Calculated properties

reaction MoCl4(g) + CH3OH(g) → Mo(s) + CO(g) + 4 HCl(g) | CCSD(T) with measured sublimation enthalpies | reaction enthalpy at 298 K 0.31 eV
reaction 1/2 [RhCl3]2(g) + 3 SiH3Cl(g) → RhSi(s) + 2 SiHCl3(g) + 7/2 H2(g) | CCSD(T) with measured sublimation enthalpies and rev-vdW-DF2's formation energy of the solid | reaction enthalpy at 298 K -6.94 eV
reaction 5 Al(CH3)3(g) + TiF4(g) → TiAl(s) + 4 Al(CH3)2F(g) + 7 CH3(g) | CCSD(T) with measured sublimation enthalpies and rev-vdW-DF2's formation energy of the solid | reaction enthalpy at 298 K 10.20 eV
reaction Ru(CH2CHCHCH2)(PhEt)(g) + 13/2 HCHO(g) → Ru(s) + 6 C2H2(g) + 13/2 CO(g) + 17/2 H2(g), PhEt: ethylbenzene | ωB97M-V with measured sublimation enthalpies (remark: this method missed its lab check) | reaction enthalpy at 298 K 12.39 eV
reaction Rh(acac)(CO)2(g) + 1/2 BH3(g) → Rh(s) + 1/2 BH2OC(CH3)(CHC(CH3)(O))(g) + 2 CHCOH(g) + 1/2 CO2(g), acac: acetylacetonate | ωB97M-V with measured sublimation enthalpies (remark: this method missed its lab check) | reaction enthalpy at 298 K 3.34 eV
reaction 1/2 Co2(CO)8(g) + 6 SiH2Cl2(g) → CoSi2(s) + 4 SiHCl3(g) + 4 CO(g) + 4 H2(g) | ωB97M(2) with measured sublimation enthalpies and rev-vdW-DF2's formation energy of the solid (remark: the same calculation in ωB97M-V missed its lab check) | reaction enthalpy at 298 K 2.28 eV
reaction 1/2 [IrCl3]2(g) + 1/2 SiH3N(CH3)2(g) → Ir(s) + 1/2 SiHCl3(g) + 1/2 CH3NCH2(g) + 3/2 HCl(g) | ωB97M(2) with measured sublimation enthalpies (remark: the same calculation in ωB97M-V missed its lab check) | reaction enthalpy at 298 K -2.41 eV
the reaction Co(EtCp)2(g) + Al(C2H5)3(g) → CoAl(s) + 2 cyclo[C(CHCH3)CHCHCHCH](g) + 2 C2H4(g) + C2H6(g) + 3/2 H2(g) | ωB97M(2) with measured sublimation enthalpies and rev-vdW-DF2's formation energy of the solid (remark: the same calculation in ωB97M-V missed its lab check) | reaction enthalpy at 298 K 3.15 eV
the reaction 7/2 [Al(N(CH3)2)3]2(g) + 3 [CuCl]3(g) → Cu9Al4(s) + 3 AlCl3(g) + 21 CH3NCH2(g) + 21/2 H2(g) | ωB97M(2) with measured sublimation enthalpies and rev-vdW-DF2's formation energy of the solid (remark: the same calculation in ωB97M-V missed its lab check) | reaction enthalpy at 298 K 25.63 eV
reaction Ru(chd)(CO)3(g) + 3 [Al(N(CH3)2)3]2(g) → RuAl6(s) + chd(g) + 9 HN(CH3)2(g) + 9 CH3NCH2(g) + 3 CO(g), chd: 1,3-cyclohexadiene | ωB97M-V with measured sublimation enthalpies and rev-vdW-DF2's formation energy of the solid (remark: this method missed its lab check) | reaction enthalpy at 298 K 21.27 eV
the reaction MoBr4(g) + 4 SiH4(g) → MoSi2(s) + 2 SiBr2(g) + 8 H2(g) | CCSD(T) with measured sublimation enthalpies and rev-vdW-DF2's formation energy of the solid | reaction enthalpy at 298 K -2.20 eV
the reaction Al(N(CH3)2)3(g) + Rh(CH2CHCH2)(CO)2(g) → RhAl(s) + CH3CHCH2(g) + HN(CH3)2(g) + 2 CH3NCH2(g) + 2 CO(g) | CCSD(T) with measured sublimation enthalpies and rev-vdW-DF2's formation energy of the solid | reaction enthalpy at 298 K 0.88 eV
reaction 3 MoH2Cp2(g) + SiH4(g) → Mo3Si(s) + 6 CpH(g) + 2 H2(g) | ωB97M(2) with measured sublimation enthalpies and rev-vdW-DF2's formation energy of the solid (remark: the same calculation in ωB97M-V missed its lab check) | reaction enthalpy at 298 K -0.60 eV
reaction PtCl2(CO)2(g) + 4 SiH3Cl(g) → PtSi(s) + 3 SiCl2(g) + 2 CO(g) + 6 H2(g) | ωB97M-V with measured sublimation enthalpies and rev-vdW-DF2's formation energy of the solid (remark: this method missed its lab check) | reaction enthalpy at 298 K 1.05 eV
deposition reaction Ni(CH2CHCH2)2 + Si2H6 → NiSi2 + 3 C2H2 + 5 H2 (solid NiSi2, all other species gaseous) | CCSD(T) with measured sublimation enthalpies and rev-vdW-DF2's formation energy of the solid | reaction enthalpy at 298 K 3.59 eV
the reaction 3 Ir(C2H4)2Cp(g) + 10 SiH2I2(g) → Ir3Si5(s) + 3 CpH(g) + 5 SiI4(g) + 6 C2H4(g) + 17/2 H2(g) | CCSD(T) with measured sublimation enthalpies and rev-vdW-DF2's formation energy of the solid | reaction enthalpy at 298 K -5.27 eV